non-crystalline Ta2Si, liquid-quenched, without atomic vibrations / LDA + Kubo-Greenwood on PBEsol geometries (remark: the same calculation in r2SCAN missed its lab check on glasses; a learned potential made the glass) / residual resistivity 173 μΩ cm
titanium disilicide (TiSi2) (space group Cmcm), randomly located oxygen interstitial defects (O_i), 12.1 defects per 100 lattice sites, static lattice, directionally averaged / r2SCAN + Kubo-Greenwood on PBEsol geometries (remark: not checked against measurements; a cell changed shape, which a film might not allow) / residual resistivity 171 μΩ cm / residual resistivity per defect concentration 14 μΩ cm per % of sites
cobalt (Co) (space group P63/mmc), randomly located hydrogen interstitial defects (H_i), 12.0 per 100 host sites, ferromagnetic initial configuration, static lattice, directionally averaged, two-current model / LDA + Kubo-Greenwood on PBEsol geometries (remark: not checked against measurements; the extrapolation to zero broadening is over 20% unsure; spin mixing could raise it; functionals differ widely on it) / residual resistivity 7.7 μΩ cm / residual resistivity per defect concentration 0.64 μΩ cm per % of sites
Al3Ti (space group I4/mmm), randomly placed Al vacancies, D022 structure, 6.2 per 100 lattice sites, or 8% of the Al sites, atoms at rest, averaged over directions / PBEsol + Kubo-Greenwood (remark: not checked against measurements) / residual resistivity 102 μΩ cm / residual resistivity per defect concentration 16 μΩ cm per % of sites
zirconium monosilicide (ZrSi) (space group Cmcm), randomly distributed substitutional Zr on Si sites, 6.2 defects per 100 lattice sites, i.e. 12% of the Si sublattice, static lattice, directionally averaged / LDA + Kubo-Greenwood on PBEsol geometries (remark: not checked against measurements) / residual resistivity 166 μΩ cm / residual resistivity per defect concentration 27 μΩ cm per % of sites